Simulation summary

Formula & Symmetry & System & Method & Remark & Result \\
\hline
Al$_2$Pt$_4$ScY & No. 187 & $\mathrm{Sn_{Al}}$ defect, 1 in 8 & DFT (PBEsol) & - & substitution energy 0.83 eV \\
Zr3VS8 & R-3m & sheet, 1 layer & DFT (PBEsol) & - & work function Φ 5.94 eV \\
AsMnPd$_5$ & No. 123 & - & r2SCAN+rVV10 & - & N(E) within ~0.4 eV of E$_F$ 0.303 states/eV per atom; spin polarisation in the vicinity of the Fermi level 26.36 %; maximum site-projected spin moment 4.322 μB \\
AuBa$_3$(11$\bar{2}$0) & No. 166 & 13.8 Å film & MVS & - & N(E) within ~0.2 eV of E$_F$ 1.339 states/eV per atom \\
Au$_5$CaMg & No. 119 & - & r2SCAN+D3(BJ)-ATM+SOC & - & N(E) within ~0.4 eV of E$_F$ 0.334 states/eV per atom \\
TmH3 & P63/mmc & (0001) surface, 12.8 Å film & DFT (PBEsol) & doubtful: the run may have ended in a false, metastable or unconverged electronic or spin state & surface energy γ 0.85 J/m2 \\
Rb2SrSn2Se4 & C2/m & (100) surface, 7.9 Å film & LAK & - & ionization potential (IP) 4.79 eV \\
Ga$_2$Ir$_3$La$_3$ & No. 11 & neutral $\mathrm{Ga_{Ir}}$ defect (8-fold site), 32-atom cell & DFT (PBEsol) & - & N(E) within ~0.4 eV of E$_F$ 0.673 states/eV per atom \\
HfS$_6$Zr$_2$ & No. 162 & - & r2SCAN+D3(BJ) & - & ΔE$_f$ -1.88 eV per atom \\
MnRhZr$_2$ & - & (110) slab, about 11 Å thick, with Ni for the outermost Mn & EV93 & - & work function Φ 3.38 eV \\
Al$_4$Pd$_5$Sc & No. 123 & $\mathrm{W_{Sc}}$ defect, 1 in 4 & DFT (r2SCAN) & - & lattice parameter a 3.016 angstrom; cell length c 16.19 angstrom; ⟨d⟩ from the doped site to its 14 NNs 2.988 angstrom; volumetric strain based on volume per atom -1.057 % \\
BeO$_2$ & No. 205 & - & hybrid DFT (HSE06) & - & ΔE$_f$ -1.44 eV per atom \\